| crystal | system | functional | remark | log10 of the uptake rate ratio, surface-oxidized Ru versus HfO₂, 150 °C | log10 of the uptake rate ratio, surface-oxidized Ru versus HfO₂, 250 °C | log10 of the uptake rate ratio, surface-oxidized Ru versus HfO₂, 350 °C |
|---|---|---|---|---|---|---|
| disordered RuO2 layer on Ru(0001), with 3.8 OH per nm² (a model of ruthenium's native oxide) versus amorphous HfO2 with 6.7 OH per nm² | initial uptake of tetrakis(dimethylamido)hafnium with no inhibitor, precursor supplied at 10 Pa | transition-state theory on rev-vdW-DF2//r²SCAN+rVV10 (no better than guessing on published processes) | this method missed its lab check on sticking probabilities; first steps on ideal surfaces, not a film's selectivity; one patch of a glass that a learned potential made; this approach missed its lab check on selectivity; uptake on oxidised Ru may be too high | 0.0 | 0.0 | 0.2 |